HSE06 run on tetragonal Cl2 Gd1 La1 O2 (space group P4mm) finished: theoretical band gap = 5.8 eV
r2SCAN+rVV10 run on Ag3Cd2Cl8 (space group C2/m) finished: theoretical band gap = 0.2 eV
HSE06 run on monoclinic Ca1 F5 Ga1 (space group C2/c) finished: theoretical band gap = 8.5 eV
r2SCAN run on Co4Ni15Cu (space group P4/mmm) finished: theoretical band gap = 0.0 eV
HSE06 run on GaPSe4 (space group P21/c) finished: theoretical band gap = 2.2 eV
HSE06 run on Ca2Pt2Sn (space group C2/c) finished: theoretical band gap = 0.0 eV
HSE06 run on monoclinic O6 Os1 Pb2 Tl1 (space group P2₁/c) finished: theoretical band gap = 0.0 eV
HSE06 run on rhombohedral Ce1 Cl6 Cu2 (space group R3) finished: theoretical band gap = 1.7 eV
GW (G0W0@r2SCAN) run on tetragonal Cd4 Mg1 Te5 (space group I4̄m2) finished: theoretical band gap = 2.1 eV
HSE06 run on orthorhombic Ba2 N5 Nb1 W1 (space group Cmc2₁) finished: theoretical band gap = 2.8 eV
r2SCAN run on monoclinic Au8 In3 Sr3 (space group C2/m) finished: theoretical band gap = 0.0 eV
HSE06 run on orthorhombic Al4 Ba1 O8 Sr1 (space group Imm2) finished: theoretical band gap = 6.1 eV
HSE06 run on monoclinic La1 O3 Sb1 (space group P2₁/m) finished: theoretical band gap = 2.3 eV
HSE06 run on hexagonal Ag1 Ge1 La3 S7 (space group P6₃) finished: theoretical band gap = 2.8 eV; vs lab value: band gap = 2.5 eV (hexagonal)
r2SCAN run on cubic Al1 Co1 Ga1 Ru1 (space group F4̄3m) finished: theoretical band gap = 0.0 eV
r2SCAN run on triclinic Lu4 O12 Zr3 (space group P1) finished: theoretical band gap = 4.7 eV
HSE06 run on monoclinic F5 Y1 Zn1 (space group C2/c) finished: theoretical band gap = 7.7 eV
HSE06 run on monoclinic Ba1 P1 Zn1 (space group C2/m) finished: theoretical band gap = 0.1 eV
HSE06 run on monoclinic Cr1 Np1 Se4 Tl2 (space group P2/m) finished: theoretical band gap = 0.0 eV
r2SCAN run on orthorhombic Ir2 Rh1 Sn1 Y3 Zn2 (space group Amm2) finished: theoretical band gap = 0.0 eV
HSE06 run on CaPt2ZnSi2 (space group P-3m1) finished: theoretical band gap = 0.0 eV
HSE06 run on monoclinic Co1 O6 Pt1 Y2 (space group P2₁/c) finished: theoretical band gap = 3.4 eV
HSE06 run on triclinic In2 Mn1 O6 Tl1 (space group P1) finished: theoretical band gap = 1.6 eV
r2SCAN+U+rVV10 run on triclinic CuSO₄·H₂O (space group P1̄) finished: theoretical band gap = 2.5 eV